Compound & Space group & Case & Functional & Remark & Result \\
\hline
Ag$_3$Ca$_4$Ge & No. 166 & neutral Ca monovacancy (8-fold site), 32-atom cell & r²SCAN & - & DOS near E$_F$ (about ±0.4 eV) 0.412 states/eV per atom \\
Y2ScInN4 & Pmm2 & - & MACE-MPA-0 (machine-learned potential) & - & volume per atom 13.6 Å3/atom \\
Fe4Ge & - & (110) film, about 9 Å thick, with Mo for the outermost Fe & r²SCAN & doubtful & workfunction 4.10 eV \\
FeRu$_2$Nb (110) & No. 123 & 8.8 Å film & LDA (VWN) & - & DOS near E$_F$ (about ±0.2 eV) 1.016 states/eV per atom; spin polarization near E$_F$ -2.23 %; largest atomic spin magnetic moment 2.860 μ_B \\